Relaxed structures from a DFT study of Er on Ga's site in Ga3AlAs4 (P-43m)

They can include metastable forms and reference structures, such as a clean host or a free molecule. Learned potentials proposed many of the starting structures, and made any amorphous part.

A periodic cell (Al6As24ErGa17), relaxed in r2SCAN:
48
Lattice="-5.6712 -5.6712 5.6712 -5.6712 5.6712 5.6712 -5.6712 0 -11.3425" pbc="T T T"
As -9.952 -1.454 -7.059
As -7.204 1.266 -6.971
Ga -8.465 -2.855 -5.69
Al -5.674 -0.049 -5.628
Ga -8.551 2.815 -5.649
As -9.822 -4.388 -4.358
As -4.24 1.4 -4.258
As -7.082 -1.452 -4.214
As -9.945 1.409 -4.231
Er -11.349 -2.794 -2.818
Ga -5.668 -2.832 -2.783
Ga -2.834 -0.017 -2.838
Ga -8.444 0.05 -2.833
Ga -11.342 2.84 -2.833
As -4.248 -1.41 -1.395
As -12.738 1.409 -1.435
As -7.041 1.455 -1.415
As -9.923 4.253 -1.415
As -9.775 -1.267 -1.269
Ga -8.458 -2.838 0.049
Al -5.666 0.004 0.003
Al -11.326 0.051 0.046
Ga -8.508 2.832 -0.007
As -12.731 -1.451 1.387
As -7.065 -1.402 1.449
As -4.242 1.405 1.41
As -7.089 4.261 1.394
As -9.925 1.461 1.457
Ga -11.314 -2.833 2.808
Ga -14.132 -0.058 2.826
Ga -2.881 -0.064 2.841
Ga -8.502 0.017 2.835
Ga -5.668 2.842 2.782
Ga -5.693 -2.838 2.861
As -9.942 -1.398 4.222
As -7.081 1.463 4.212
As -4.254 4.224 4.215
As -7.099 -4.273 4.255
As -12.766 1.405 4.26
Ga -8.551 -2.838 5.618
Al -5.681 0.052 5.623
Al -5.665 5.627 5.631
Al -11.344 0.004 5.667
Ga -8.5 2.832 5.674
As -7.224 -1.275 6.938
As -9.963 1.452 7.085
As -7.086 4.251 7.085
Ga -8.557 0.046 8.499

A periodic cell (Al6As24ErGa17, charge +2), relaxed in r2SCAN:
48
Lattice="-5.6712 -5.6712 5.6712 -5.6712 5.6712 5.6712 -5.6712 0 -11.3425" pbc="T T T"
Ga -8.518 -0.04 -8.477
As -7.132 1.325 -7.017
Ga -8.46 -2.846 -5.687
Al -5.658 -0.043 -5.642
Ga -8.509 2.803 -5.645
As -9.77 -4.432 -4.357
As -7.078 -1.453 -4.228
As -9.92 1.4 -4.213
As -4.231 1.374 -4.243
As -12.764 4.24 -4.241
Er -11.468 -2.728 -3.109
Ga -8.476 -0.016 -2.81
Ga -2.833 -0.049 -2.832
Ga -11.334 2.849 -2.834
Ga -5.653 2.767 -2.847
As -9.867 -1.396 -1.355
As -4.271 -1.422 -1.409
As -12.725 1.395 -1.435
As -7.072 1.408 -1.406
As -9.915 4.23 -1.409
Ga -8.504 -2.86 0.031
Al -11.314 -0.007 0.017
Al -5.683 -0.022 0.012
Ga -8.51 2.809 -0.016
As -12.71 -1.473 1.413
As -7.108 -1.411 1.43
As -9.938 1.434 1.427
As -4.261 1.389 1.434
As -7.102 4.229 1.41
Ga -8.514 0.012 2.819
Ga -5.672 2.837 2.79
Ga -5.735 -2.814 2.854
Ga -14.111 -0.088 2.851
Ga -11.344 2.806 2.87
As -9.974 -1.381 4.206
As -7.131 1.464 4.224
As -7.092 -4.285 4.252
As -4.273 -1.463 4.272
As -12.776 1.399 4.266
As -4.255 4.199 4.253
Ga -8.579 -2.911 5.605
Al -5.617 0.087 5.599
Al -11.362 -0.006 5.684
Ga -8.515 2.845 5.695
Al -5.676 5.62 5.656
As -7.443 -1.07 6.751
As -10.004 1.482 7.081
Ga -8.62 0.087 8.562

A periodic cell (Al6As24ErGa17, charge -2), relaxed in r2SCAN:
48
Lattice="-5.6712 -5.6712 5.6712 -5.6712 5.6712 5.6712 -5.6712 0 -11.3425" pbc="T T T"
As -9.937 -1.434 -7.054
As -7.187 1.281 -6.93
Ga -8.463 -2.879 -5.711
Al -5.669 -0.068 -5.613
Ga -8.558 2.801 -5.628
As -9.87 -4.346 -4.379
As -4.249 1.403 -4.265
As -7.074 -1.496 -4.22
As -9.948 1.39 -4.22
As -12.739 4.246 -4.249
Er -11.364 -2.78 -2.791
Ga -5.659 -2.849 -2.768
Ga -8.445 0.014 -2.83
Ga -2.841 -0.004 -2.841
Ga -11.345 2.805 -2.833
As -4.261 -1.379 -1.397
As -12.736 1.38 -1.442
As -7.054 1.469 -1.421
As -9.938 4.255 -1.428
As -9.776 -1.284 -1.241
Ga -8.438 -2.844 0.048
Al -5.675 0.016 -0.001
Ga -8.516 2.865 -0.008
Al -11.314 0.065 0.054
As -12.745 -1.421 1.383
As -4.237 1.389 1.412
As -7.089 4.289 1.399
As -7.045 -1.395 1.457
As -9.903 1.462 1.46
Ga -11.327 -2.811 2.786
Ga -14.171 -0.02 2.801
Ga -8.503 -0.01 2.839
Ga -5.675 2.832 2.765
Ga -5.678 -2.823 2.882
Ga -2.852 -0.04 2.854
As -9.96 -1.399 4.23
As -7.098 1.47 4.208
As -4.256 4.191 4.218
As -7.087 -4.281 4.255
As -12.767 1.379 4.255
Ga -8.549 -2.848 5.62
Al -5.682 0.074 5.607
Al -5.667 5.611 5.617
Al -11.34 0.009 5.674
Ga -8.495 2.868 5.665
As -7.199 -1.292 6.906
As -9.949 1.468 7.085
Ga -8.55 0.013 8.479

A periodic cell (Al6As24ErGa17, charge -2, atomic moments summing to 0.8 μB), relaxed in r2SCAN with forces of up to 0.13 eV/Å left:
48
Lattice="-5.6712 -5.6712 5.6712 -5.6712 5.6712 5.6712 -5.6712 0 -11.3425" pbc="T T T"
As -9.948 -1.456 -7.047
As -7.223 1.28 -6.952
Ga -8.441 -2.863 -5.706
Al -5.676 -0.044 -5.634
Ga -8.572 2.819 -5.635
As -9.84 -4.324 -4.35
As -4.248 1.404 -4.258
As -12.746 4.255 -4.252
As -7.071 -1.461 -4.222
As -9.953 1.391 -4.214
Er -11.375 -2.784 -2.78
Ga -5.662 -2.841 -2.779
Ga -8.442 0.025 -2.829
Ga -2.839 -0.009 -2.84
Ga -11.341 2.828 -2.833
As -12.726 1.38 -1.457
As -4.254 -1.398 -1.392
As -7.046 1.469 -1.418
As -9.931 4.265 -1.425
As -9.746 -1.301 -1.26
Al -11.312 0.03 0.019
Al -5.672 0.019 0
Ga -8.514 2.847 -0.012
Ga -8.428 -2.853 0.068
As -12.736 -1.44 1.373
As -4.244 1.4 1.409
As -9.927 1.454 1.444
As -7.089 4.271 1.394
As -7.046 -1.39 1.459
Ga -11.323 -2.821 2.801
Ga -2.877 -0.064 2.846
Ga -14.15 -0.036 2.804
Ga -8.499 0.022 2.835
Ga -5.67 2.84 2.781
Ga -5.684 -2.834 2.867
As -7.093 -4.277 4.249
As -9.957 -1.389 4.214
As -7.073 1.457 4.225
As -4.264 4.23 4.228
As -12.762 1.391 4.261
Ga -8.566 -2.854 5.594
Al -5.679 0.033 5.643
Al -5.659 5.645 5.649
Al -11.339 0.01 5.672
Ga -8.494 2.846 5.671
As -7.233 -1.312 6.922
As -9.959 1.463 7.082
Ga -8.551 0.021 8.478

A periodic cell (Al6As24ErGa17, charge -1, atomic moments summing to 0.4 μB), relaxed in r2SCAN with forces of up to 0.11 eV/Å left:
48
Lattice="-5.6712 -5.6712 5.6712 -5.6712 5.6712 5.6712 -5.6712 0 -11.3425" pbc="T T T"
As -9.937 -1.45 -7.067
As -7.18 1.271 -6.972
Ga -8.452 -2.869 -5.709
Ga -8.539 2.802 -5.657
Al -5.66 -0.058 -5.633
As -9.83 -4.377 -4.38
As -4.233 1.397 -4.27
As -12.738 4.243 -4.264
As -7.067 -1.471 -4.228
As -9.931 1.396 -4.241
Er -11.342 -2.79 -2.831
Ga -8.435 0.03 -2.838
Ga -2.828 -0.018 -2.848
Ga -11.33 2.817 -2.848
As -12.728 1.395 -1.452
As -4.247 -1.399 -1.406
As -7.036 1.459 -1.427
As -9.921 4.247 -1.431
As -9.771 -1.281 -1.27
Ga -8.442 -2.842 0.037
Al -5.662 0.005 -0.007
Al -11.313 0.054 0.038
Ga -8.504 2.842 -0.016
As -12.727 -1.444 1.374
As -7.049 -1.4 1.443
As -4.227 1.393 1.399
As -9.908 1.455 1.448
As -7.079 4.27 1.386
Ga -11.31 -2.827 2.788
Ga -2.858 -0.058 2.837
Ga -14.139 -0.048 2.806
Ga -8.495 0 2.828
Ga -5.66 2.833 2.761
Ga -5.678 -2.833 2.86
Ga -11.327 2.828 2.884
As -7.083 -4.281 4.245
As -9.944 -1.4 4.216
As -12.759 1.39 4.248
As -7.079 1.462 4.198
As -4.246 4.204 4.205
Ga -8.54 -2.845 5.607
Al -5.673 0.059 5.605
Al -5.657 5.614 5.614
Al -11.335 0.003 5.661
Ga -8.488 2.845 5.659
As -7.207 -1.283 6.913
As -9.95 1.458 7.074
Ga -8.549 0.03 8.479

A periodic cell (Al6As24ErGa17, charge +1, atomic moments summing to 0.7 μB), relaxed in r2SCAN:
48
Lattice="-5.6712 -5.6712 5.6712 -5.6712 5.6712 5.6712 -5.6712 0 -11.3425" pbc="T T T"
As -7.181 1.291 -7.028
Ga -8.485 -2.86 -5.719
Al -5.681 -0.045 -5.667
Ga -8.542 2.808 -5.684
As -9.847 -4.377 -4.376
As -7.086 -1.461 -4.255
As -9.949 1.405 -4.262
As -4.253 1.387 -4.266
Ga -2.834 -0.036 -2.858
Ga -8.412 0.078 -2.896
Ga -11.343 2.84 -2.858
Ga -5.67 -2.825 -2.8
Er -11.201 -2.718 -2.716
As -12.748 1.404 -1.465
As -4.247 -1.421 -1.417
As -7.028 1.466 -1.423
As -9.928 4.243 -1.439
As -9.623 -1.125 -1.132
Al -5.659 -0.006 -0.014
Ga -8.507 2.841 -0.03
Ga -8.428 -2.897 0.064
Al -11.376 0.081 0.065
As -12.744 -1.462 1.384
As -4.243 1.399 1.393
As -9.907 1.47 1.448
As -7.08 4.247 1.389
As -7.043 -1.405 1.454
Ga -5.671 -2.876 2.848
Ga -11.292 -2.822 2.801
Ga -14.161 -0.051 2.802
Ga -2.866 -0.057 2.809
Ga -8.499 0.01 2.827
Ga -5.661 2.822 2.779
As -7.101 -4.288 4.23
As -9.918 -1.411 4.224
As -4.272 -1.447 4.245
As -12.759 1.392 4.229
As -7.08 1.443 4.212
As -4.256 4.22 4.205
Ga -8.523 -2.861 5.618
Al -11.34 -0.014 5.649
Al -5.69 0.016 5.62
Al -5.68 5.619 5.615
Ga -8.502 2.819 5.656
As -7.179 -1.347 6.97
As -9.945 1.425 7.061
As -7.091 4.234 7.063
Ga -8.544 0.011 8.472

A periodic cell (Al12As48ErGa35), relaxed in r2SCAN:
96
Lattice="5.6712 11.3425 5.6712 5.6712 5.6712 -11.3425 -5.6712 11.3425 -5.6712" pbc="T T T"
Ga 0.001 14.181 -14.177
As 1.412 15.605 -12.757
Al -0.003 11.346 -11.344
Ga 2.833 14.185 -11.342
Al -0.019 16.975 -11.301
Al 5.668 17.015 -11.343
Ga 2.875 19.858 -11.302
As 4.13 10.05 -10.048
As 1.394 12.788 -9.934
As 7.086 12.759 -9.925
As -1.426 15.571 -9.894
As 4.255 15.598 -9.926
As 1.412 18.431 -9.929
As 7.085 18.425 -9.925
As 4.281 21.276 -9.902
Er 5.675 8.498 -8.5
Ga -2.827 11.344 -8.512
Ga 2.794 11.383 -8.511
Ga 0.002 14.178 -8.503
Ga 5.673 14.18 -8.505
Ga 2.835 17.015 -8.508
Ga 5.672 19.842 -8.505
Ga 2.836 22.691 -8.502
Ga 8.504 22.686 -8.507
As 1.417 9.92 -7.089
As -1.383 12.747 -7.108
As 4.256 12.758 -7.088
As 1.419 15.596 -7.092
As 7.089 15.597 -7.084
As 4.253 18.426 -7.088
As 1.416 21.271 -7.089
As 7.063 21.272 -7.107
As 4.254 24.108 -7.085
As 4.112 6.956 -6.952
As 7.216 10.064 -6.96
Al -0.01 5.675 -5.659
Ga -2.832 8.505 -5.675
Al 0.011 11.339 -5.671
Ga -2.791 14.173 -5.716
Ga 2.836 14.178 -5.674
Ga 8.511 14.182 -5.665
Al -0.002 17.004 -5.681
Al 5.669 17.012 -5.67
Ga 2.835 19.847 -5.676
Ga 8.468 19.851 -5.71
Ga 2.788 8.499 -5.619
Al 5.682 11.385 -5.629
As -4.119 12.625 -4.392
As -1.384 9.903 -4.265
As 4.256 9.926 -4.256
As 1.418 12.76 -4.254
As -1.415 15.598 -4.254
As 4.252 15.596 -4.256
As 9.929 15.605 -4.252
As 1.423 18.411 -4.275
As 7.085 18.428 -4.254
As 4.256 21.269 -4.262
As 1.389 7.079 -4.215
As 7.083 12.795 -4.217
Ga 0.026 19.848 -2.87
Ga 0 2.834 -2.834
Ga 2.832 5.665 -2.826
Ga 0 8.511 -2.826
Ga 5.67 8.506 -2.835
Ga -2.79 11.297 -2.843
Ga 2.828 11.334 -2.835
Ga 0.004 14.18 -2.834
Ga 5.642 14.177 -2.812
Ga 2.837 17.01 -2.836
Ga 8.456 16.966 -2.826
Ga -2.787 17.063 -2.829
Ga 5.667 19.848 -2.839
As 1.429 21.244 -1.453
As 1.409 4.254 -1.408
As -1.428 7.118 -1.437
As 4.252 7.087 -1.416
As 1.413 9.927 -1.41
As 4.236 12.744 -1.409
As -1.418 12.761 -1.419
As 1.416 15.599 -1.412
As 7.047 15.574 -1.399
As 4.255 18.427 -1.417
As -1.378 18.47 -1.42
Al -0.016 5.712 -0.034
Ga 2.834 8.507 0.002
Al 5.668 11.34 0.001
Ga 2.831 14.175 0.006
Ga 8.501 14.176 0.003
Al 0.004 17.021 -0.001
Al 0.015 22.642 -0.043
As 4.253 9.926 1.413
As 7.085 12.755 1.418
As 4.25 15.596 1.421
As 1.418 18.435 1.417
Ga 2.836 11.341 2.836
As 4.256 12.755 4.257

A periodic cell (Al6As24ErGa17), relaxed in HSE06 with forces of up to 0.14 eV/Å left:
48
Lattice="-5.6712 -5.6712 5.6712 -5.6712 5.6712 5.6712 -5.6712 0 -11.3425" pbc="T T T"
As -7.221 1.248 -6.952
Ga -8.463 -2.852 -5.696
Al -5.673 -0.055 -5.623
Ga -8.552 2.817 -5.644
As -9.802 -4.408 -4.379
As -4.242 1.401 -4.257
As -7.085 -1.452 -4.211
As -9.946 1.409 -4.232
Er -11.348 -2.799 -2.821
Ga -5.668 -2.832 -2.786
Ga -2.834 -0.015 -2.837
Ga -8.445 0.053 -2.83
Ga -11.342 2.838 -2.834
As -4.25 -1.409 -1.399
As -12.737 1.409 -1.435
As -7.041 1.454 -1.415
As -9.923 4.249 -1.415
As -9.76 -1.255 -1.251
Al -5.665 0.004 0.004
Ga -8.505 2.835 -0.005
Ga -8.453 -2.837 0.055
Al -11.324 0.054 0.05
As -12.73 -1.449 1.389
As -4.244 1.408 1.409
As -7.087 4.262 1.398
As -7.062 -1.401 1.451
As -9.922 1.462 1.457
Ga -11.316 -2.832 2.81
Ga -14.129 -0.059 2.83
Ga -2.883 -0.064 2.838
Ga -8.502 0.016 2.835
Ga -5.669 2.842 2.786
Ga -5.691 -2.837 2.86
As -9.944 -1.398 4.22
As -7.084 1.463 4.213
As -4.252 4.223 4.214
As -7.096 -4.272 4.254
As -4.281 -1.451 4.281
As -12.763 1.407 4.261
Ga -8.554 -2.838 5.613
Al -5.684 0.054 5.621
Al -5.666 5.621 5.626
Al -11.345 0.004 5.667
Ga -8.503 2.834 5.673
As -7.242 -1.261 6.922
As -9.964 1.452 7.084
As -7.086 4.248 7.086
Ga -8.559 0.051 8.497

A periodic cell (Al6As24ErGa17, charge +2), relaxed in HSE06:
48
Lattice="-5.6712 -5.6712 5.6712 -5.6712 5.6712 5.6712 -5.6712 0 -11.3425" pbc="T T T"
As -7.086 -1.421 -9.909
Ga -8.521 -0.04 -8.475
As -9.944 -1.468 -7.068
As -7.127 1.323 -7.022
Ga -8.46 -2.852 -5.688
Ga -8.508 2.798 -5.651
Al -5.665 -0.046 -5.64
As -9.766 -4.437 -4.356
As -4.237 1.379 -4.254
As -7.081 -1.458 -4.223
As -9.922 1.403 -4.211
Er -11.484 -2.719 -3.116
Ga -8.474 -0.011 -2.808
Ga -2.84 -0.038 -2.834
Ga -11.336 2.848 -2.83
Ga -5.645 2.768 -2.84
As -9.864 -1.391 -1.351
As -4.267 -1.422 -1.409
As -12.722 1.386 -1.434
As -7.072 1.413 -1.404
As -9.921 4.238 -1.41
Ga -8.498 -2.856 0.03
Al -11.309 -0.005 0.023
Al -5.682 -0.023 0.006
Ga -8.512 2.816 -0.015
As -12.702 -1.48 1.41
As -7.096 -1.416 1.428
As -9.935 1.438 1.432
As -4.262 1.382 1.43
As -7.108 4.227 1.421
Ga -8.505 0.01 2.816
Ga -5.673 2.828 2.79
Ga -5.727 -2.821 2.853
Ga -14.104 -0.093 2.851
Ga -11.345 2.807 2.877
As -7.087 -4.289 4.248
As -9.967 -1.37 4.213
As -7.136 1.465 4.23
As -12.775 1.396 4.269
As -4.261 4.194 4.256
Ga -8.578 -2.921 5.601
Al -5.615 0.089 5.596
Al -11.372 -0.015 5.688
Ga -8.513 2.85 5.702
Al -5.674 5.624 5.655
As -7.471 -1.049 6.727
As -10.005 1.473 7.068
Ga -8.629 0.087 8.564

A periodic cell (Al6As24ErGa17, charge -2), relaxed in HSE06 with forces of up to 0.14 eV/Å left:
48
Lattice="-5.6712 -5.6712 5.6712 -5.6712 5.6712 5.6712 -5.6712 0 -11.3425" pbc="T T T"
As -9.932 -1.438 -7.06
As -7.209 1.258 -6.918
Ga -8.458 -2.876 -5.708
Al -5.663 -0.065 -5.609
Ga -8.562 2.8 -5.633
As -9.848 -4.368 -4.393
As -4.245 1.405 -4.255
As -12.742 4.243 -4.254
As -7.075 -1.483 -4.218
As -9.951 1.394 -4.223
Er -11.364 -2.784 -2.792
Ga -5.663 -2.846 -2.775
Ga -8.446 0.024 -2.826
Ga -2.839 -0.012 -2.84
Ga -11.344 2.808 -2.833
As -4.262 -1.385 -1.398
As -12.734 1.387 -1.44
As -7.049 1.462 -1.416
As -9.934 4.248 -1.421
As -9.761 -1.268 -1.224
Al -5.671 0.01 0.005
Ga -8.51 2.859 -0.007
Ga -8.44 -2.842 0.057
Al -11.319 0.066 0.061
As -12.749 -1.428 1.385
As -4.239 1.399 1.407
As -7.084 4.282 1.401
As -7.046 -1.395 1.462
As -9.906 1.464 1.458
Ga -11.332 -2.813 2.791
Ga -14.163 -0.023 2.812
Ga -8.501 -0.003 2.837
Ga -2.86 -0.043 2.842
Ga -5.672 2.835 2.775
Ga -5.674 -2.823 2.877
As -7.092 -4.276 4.247
As -9.958 -1.396 4.219
As -7.095 1.468 4.213
As -4.255 4.202 4.218
As -12.767 1.389 4.261
Ga -8.553 -2.844 5.609
Al -5.678 0.069 5.602
Al -5.674 5.614 5.613
Al -11.342 0.004 5.668
Ga -8.499 2.864 5.667
As -7.218 -1.278 6.891
As -9.955 1.46 7.081
Ga -8.55 0.022 8.477

A periodic cell (Al6As24ErGa17, charge -1, net moment 1 μB), relaxed in HSE06 with forces of up to 0.15 eV/Å left:
48
Lattice="-5.6712 -5.6712 5.6712 -5.6712 5.6712 5.6712 -5.6712 0 -11.3425" pbc="T T T"
As -9.934 -1.451 -7.071
As -7.2 1.252 -6.952
Ga -8.45 -2.868 -5.71
Ga -8.543 2.802 -5.655
Al -5.657 -0.061 -5.629
As -9.809 -4.399 -4.397
As -4.233 1.399 -4.266
As -12.74 4.241 -4.267
As -7.07 -1.468 -4.227
As -9.936 1.4 -4.241
Er -11.345 -2.797 -2.827
Ga -8.435 0.038 -2.838
Ga -2.828 -0.02 -2.848
Ga -11.332 2.819 -2.846
As -4.247 -1.404 -1.41
As -12.726 1.397 -1.448
As -7.035 1.454 -1.425
As -9.919 4.243 -1.43
As -9.753 -1.265 -1.252
Ga -8.44 -2.841 0.044
Al -5.657 0.002 -0.006
Al -11.313 0.056 0.044
Ga -8.497 2.844 -0.016
As -12.728 -1.447 1.375
As -7.046 -1.4 1.446
As -4.23 1.399 1.397
As -9.905 1.458 1.446
As -7.076 4.267 1.391
Ga -11.314 -2.828 2.79
Ga -14.133 -0.051 2.811
Ga -2.862 -0.058 2.831
Ga -8.494 0.003 2.826
Ga -5.659 2.833 2.77
Ga -5.675 -2.834 2.857
Ga -11.329 2.828 2.877
As -7.085 -4.278 4.24
As -9.944 -1.399 4.21
As -7.081 1.461 4.201
As -4.244 4.21 4.205
As -12.758 1.396 4.25
Ga -8.543 -2.844 5.601
Al -5.672 0.058 5.6
Al -5.66 5.615 5.609
Al -11.337 0 5.656
Ga -8.491 2.845 5.659
As -7.225 -1.268 6.896
As -9.953 1.453 7.07
Ga -8.549 0.038 8.478

A periodic cell (Al6As24ErGa17, charge +1, net moment 1 μB), relaxed in HSE06:
48
Lattice="-5.6712 -5.6712 5.6712 -5.6712 5.6712 5.6712 -5.6712 0 -11.3425" pbc="T T T"
As -7.187 1.284 -7.027
Ga -8.482 -2.867 -5.717
Al -5.681 -0.046 -5.666
Ga -8.544 2.804 -5.682
As -9.849 -4.379 -4.373
As -7.077 -1.47 -4.254
As -9.956 1.403 -4.262
As -4.255 1.381 -4.264
Ga -8.411 0.075 -2.908
Ga -11.342 2.842 -2.855
Ga -5.662 -2.837 -2.801
Ga -2.828 -0.027 -2.849
Er -11.195 -2.694 -2.698
As -12.75 1.401 -1.472
As -4.242 -1.424 -1.42
As -7.038 1.453 -1.42
As -9.927 4.251 -1.439
As -9.596 -1.098 -1.104
Al -5.651 -0.005 -0.019
Ga -8.506 2.844 -0.032
Ga -8.426 -2.908 0.064
Al -11.385 0.083 0.066
As -12.743 -1.468 1.381
As -7.053 -1.391 1.437
As -4.24 1.4 1.391
As -9.901 1.46 1.438
As -7.085 4.251 1.39
Ga -5.683 -2.865 2.838
Ga -11.302 -2.831 2.801
Ga -14.153 -0.053 2.8
Ga -2.877 -0.065 2.813
Ga -8.5 0.009 2.832
Ga -5.662 2.824 2.775
As -7.092 -4.28 4.237
As -9.932 -1.411 4.219
As -12.754 1.386 4.23
As -7.081 1.449 4.212
As -4.251 4.215 4.202
As -4.281 -1.458 4.253
Ga -8.531 -2.855 5.611
Al -5.691 0.019 5.615
Al -5.675 5.614 5.613
Al -11.339 -0.014 5.654
Ga -8.501 2.823 5.664
As -7.18 -1.344 6.96
As -9.95 1.429 7.064
As -7.087 4.241 7.069
Ga -8.545 0.009 8.465

A periodic cell (Al6As24ErGa17), relaxed in DD-RSH-CAM with forces of up to 0.13 eV/Å left:
48
Lattice="-5.6712 -5.6712 5.6712 -5.6712 5.6712 5.6712 -5.6712 0 -11.3425" pbc="T T T"
As -7.216 1.245 -6.949
Ga -8.464 -2.852 -5.695
Al -5.672 -0.057 -5.621
Ga -8.551 2.817 -5.646
As -9.807 -4.411 -4.381
As -4.244 1.398 -4.26
As -7.083 -1.452 -4.212
As -9.949 1.407 -4.235
Er -11.348 -2.796 -2.82
Ga -5.667 -2.832 -2.783
Ga -2.834 -0.016 -2.837
Ga -8.445 0.053 -2.832
Ga -11.342 2.839 -2.834
As -4.251 -1.406 -1.395
As -12.735 1.407 -1.433
As -7.038 1.452 -1.412
As -9.925 4.252 -1.413
As -9.763 -1.25 -1.247
Al -5.665 0.005 0.004
Ga -8.506 2.833 -0.006
Ga -8.454 -2.838 0.054
Al -11.326 0.057 0.052
As -12.728 -1.447 1.386
As -7.06 -1.398 1.448
As -4.245 1.404 1.407
As -7.086 4.265 1.394
As -9.924 1.461 1.456
Ga -11.315 -2.832 2.809
Ga -14.13 -0.06 2.83
Ga -2.883 -0.065 2.838
Ga -8.502 0.016 2.835
Ga -5.668 2.842 2.783
Ga -5.692 -2.837 2.861
As -9.947 -1.395 4.223
As -7.081 1.462 4.213
As -4.253 4.224 4.215
As -7.094 -4.275 4.257
As -4.284 -1.449 4.285
As -12.763 1.404 4.264
Ga -8.554 -2.839 5.613
Al -5.682 0.057 5.619
Al -5.667 5.619 5.625
Al -11.345 0.004 5.667
Ga -8.502 2.833 5.673
As -7.238 -1.256 6.917
As -9.966 1.45 7.081
As -7.083 4.251 7.083
Ga -8.559 0.05 8.499

A periodic cell (Al6As24ErGa17, charge +2), relaxed in DD-RSH-CAM:
48
Lattice="-5.6712 -5.6712 5.6712 -5.6712 5.6712 5.6712 -5.6712 0 -11.3425" pbc="T T T"
As -7.085 -1.418 -9.911
Ga -8.518 -0.039 -8.472
As -9.946 -1.467 -7.064
As -7.114 1.325 -7.023
Ga -8.459 -2.852 -5.687
Ga -8.504 2.797 -5.651
Al -5.664 -0.046 -5.637
As -9.769 -4.442 -4.356
As -4.237 1.375 -4.256
As -7.078 -1.456 -4.224
As -9.923 1.4 -4.211
Er -11.496 -2.711 -3.134
Ga -8.476 -0.015 -2.805
Ga -2.838 -0.039 -2.833
Ga -11.336 2.85 -2.83
Ga -5.642 2.767 -2.838
As -9.877 -1.397 -1.354
As -4.269 -1.418 -1.405
As -12.717 1.382 -1.43
As -7.07 1.41 -1.401
As -9.924 4.241 -1.406
Ga -8.501 -2.856 0.028
Al -11.308 -0.005 0.023
Al -5.682 -0.022 0.007
Ga -8.512 2.816 -0.015
As -12.695 -1.479 1.407
As -7.095 -1.413 1.424
As -9.938 1.437 1.43
As -4.263 1.377 1.43
As -7.106 4.229 1.418
Ga -8.504 0.011 2.816
Ga -5.672 2.828 2.79
Ga -5.727 -2.821 2.852
Ga -14.102 -0.096 2.853
Ga -11.344 2.806 2.88
As -9.968 -1.366 4.218
As -7.131 1.463 4.233
As -7.082 -4.293 4.251
As -12.774 1.393 4.273
As -4.264 4.193 4.262
Ga -8.579 -2.925 5.6
Al -5.612 0.091 5.595
Al -11.372 -0.015 5.688
Ga -8.512 2.85 5.701
Al -5.675 5.622 5.656
As -7.48 -1.034 6.714
As -10.007 1.47 7.064
Ga -8.632 0.088 8.569

A periodic cell (Al6As24ErGa17, charge -2), relaxed in DD-RSH-CAM with forces of up to 0.14 eV/Å left:
48
Lattice="-5.6712 -5.6712 5.6712 -5.6712 5.6712 5.6712 -5.6712 0 -11.3425" pbc="T T T"
As -9.933 -1.436 -7.056
As -7.204 1.251 -6.913
Ga -8.458 -2.876 -5.706
Al -5.66 -0.067 -5.605
Ga -8.561 2.801 -5.636
As -9.854 -4.371 -4.396
As -4.246 1.404 -4.256
As -12.738 4.248 -4.257
As -7.074 -1.481 -4.218
As -9.953 1.393 -4.226
Er -11.365 -2.784 -2.788
Ga -5.663 -2.845 -2.772
Ga -8.449 0.024 -2.828
Ga -2.839 -0.014 -2.84
Ga -11.345 2.81 -2.832
As -4.262 -1.386 -1.394
As -12.732 1.384 -1.437
As -7.047 1.455 -1.414
As -9.937 4.252 -1.419
As -9.763 -1.262 -1.217
Al -5.671 0.008 0.004
Ga -8.51 2.857 -0.011
Ga -8.44 -2.843 0.056
Al -11.321 0.07 0.065
As -12.749 -1.427 1.381
As -4.239 1.397 1.404
As -7.084 4.281 1.397
As -7.044 -1.394 1.459
As -9.907 1.466 1.458
Ga -11.334 -2.814 2.792
Ga -14.165 -0.024 2.812
Ga -8.502 -0.003 2.837
Ga -2.86 -0.044 2.842
Ga -5.672 2.836 2.773
Ga -5.672 -2.824 2.876
As -7.091 -4.276 4.248
As -9.961 -1.394 4.222
As -7.095 1.47 4.212
As -4.255 4.205 4.216
As -12.766 1.387 4.263
Ga -8.552 -2.844 5.608
Al -5.676 0.073 5.598
Al -5.674 5.614 5.609
Al -11.343 0.003 5.669
Ga -8.499 2.862 5.67
As -7.212 -1.275 6.885
As -9.957 1.454 7.079
Ga -8.546 0.021 8.477

A periodic cell (Al6As24ErGa17, charge -1, net moment 1 μB), relaxed in DD-RSH-CAM with forces of up to 0.16 eV/Å left:
48
Lattice="-5.6712 -5.6712 5.6712 -5.6712 5.6712 5.6712 -5.6712 0 -11.3425" pbc="T T T"
As -9.936 -1.449 -7.067
As -7.195 1.246 -6.949
Ga -8.451 -2.868 -5.709
Ga -8.543 2.803 -5.657
Al -5.655 -0.063 -5.626
As -9.814 -4.402 -4.4
As -4.234 1.397 -4.268
As -12.737 4.245 -4.27
As -7.069 -1.466 -4.227
As -9.939 1.398 -4.244
Er -11.345 -2.795 -2.825
Ga -5.658 -2.842 -2.791
Ga -8.437 0.037 -2.84
Ga -2.828 -0.021 -2.848
Ga -11.333 2.82 -2.846
As -4.248 -1.403 -1.406
As -12.724 1.394 -1.446
As -7.032 1.449 -1.423
As -9.922 4.247 -1.427
As -9.757 -1.259 -1.247
Ga -8.441 -2.842 0.043
Al -5.657 0.001 -0.006
Al -11.314 0.06 0.047
Ga -8.498 2.842 -0.019
As -12.727 -1.445 1.371
As -7.044 -1.398 1.443
As -4.231 1.396 1.395
As -9.906 1.459 1.446
As -7.076 4.268 1.387
Ga -11.314 -2.828 2.79
Ga -14.134 -0.051 2.811
Ga -2.861 -0.059 2.831
Ga -8.494 0.002 2.826
Ga -5.659 2.834 2.767
Ga -5.674 -2.834 2.857
As -7.083 -4.28 4.242
As -9.946 -1.397 4.213
As -7.079 1.462 4.201
As -4.245 4.212 4.204
As -12.757 1.393 4.253
Ga -8.542 -2.844 5.601
Al -5.67 0.062 5.597
Al -5.661 5.614 5.606
Al -11.338 0 5.657
Ga -8.491 2.844 5.661
As -7.22 -1.263 6.89
As -9.955 1.449 7.067
Ga -8.547 0.037 8.479
